Crystal	Space group	experiment	Functional	Remark	Result
hafnium molybdenum tungsten nitride (HfMo2WN2)	P4mm	-	DFT-PBEsol	-	density 13.14 g/cm3; average nearest-neighbor distance 2.156 angstrom; lattice parameter a 3.086 angstrom; unit cell dimension c 7.727 angstrom; average distance from the Mo site to its first coordination shell 2.150 angstrom
ordered Al0.5Ga0.5As	Pmn21	-	DFT-PBEsol	-	density 4.452 g/cm3; average nearest-neighbor distance 2.458 angstrom
L10 CoNi	-	-	DFT-PBEsol	-	density 9.411 g/cm3; average nearest-neighbor distance 2.425 angstrom; lattice parameter a 2.425 angstrom; unit cell dimension c 3.530 angstrom; minimum distance from Ni to any other atom 2.425 angstrom
tantalum tin selenide (TaSnSe4)	P2/m	-	PBE+D3(BJ)	-	density 7.037 g/cm3; average nearest-neighbor distance 2.620 angstrom; lattice parameter a 5.899 angstrom; unit-cell edge length b 3.634 angstrom; unit cell dimension c 6.778 angstrom; β angle of the conventional unit cell 91.26 degrees
arsenic(V) chloride (AsCl5)	P21/c	-	PBE+D3(BJ)	doubtful	density 2.344 g/cm3; lattice parameter a 6.546 angstrom; unit-cell edge length b 11.06 angstrom; unit cell dimension c 11.60 angstrom; β angle of the conventional unit cell 121.7 degrees
intermetallic NiIr	Imma	-	DFT-PBE	-	density 16.15 g/cm3; average nearest-neighbor distance 2.600 angstrom; lattice parameter a 5.292 angstrom; unit-cell edge length b 7.498 angstrom; unit cell dimension c 5.200 angstrom
intermetallic Li3Au	Fm-3m	a = 6.302 Å (Fe3Al type (D0_3))	DFT-PBEsol	-	density 5.911 g/cm3; average nearest-neighbor distance 2.708 angstrom; lattice parameter a 6.255 angstrom; average distance from the Au site to its 8 nearest neighbors 2.708 angstrom
lithium indium oxide (LiIn3O2)	R-3m	-	DFT-PBEsol	-	density 5.496 g/cm3; average nearest-neighbor distance 2.002 angstrom; lattice parameter a 7.338 angstrom; average distance from the In site to its 2 nearest neighbors 2.236 angstrom